Compound & Case & Functional & Remark & ħΩ (charge 0, 0/-1 configuration coordinate) [meV] & ħΩ (charge -1, 0/-1 configuration coordinate) [meV] \\
\hline
monoclinic HfO$_{2}$ & complex of an Al substitutional on Hf and an Al substitutional on Hf (AlHf–AlHf), μ$_{tot}$(q = 0) = 0 μB, μ$_{tot}$(q = -1) = 1 μB, q = -1 in a metastable atomic configuration & r²SCAN & one charge is never the lowest (negative U); such values missed their lab check & 55 & 28 \\